Calculations on an O atom (bonded to 2 Ga and 1 Zn at 1.83 to 1.97 Å) in InGaZnO4 quenched into the amorphous state at 3 K ps⁻¹ (defect-free, melt-quenched sample 3) with r2SCAN meta-GGA (remark: such values missed their lab check; a learned potential made the glass) yield a ¹⁷O QCC (C_Q) of 5.91 MHz and an EFG asymmetry parameter η of 0.33.
With HSE06 hybrid DFT, we obtain for tetragonal ZrO2:Ce (P42/nmc, Ce at 18.8% of cations) (relaxed lattice parameters and positions (zero stress), one Zr26Ce6O64 SQS, no configurational averaging) (remark: not checked against measurements) a mean high-frequency relative permittivity of 4.92.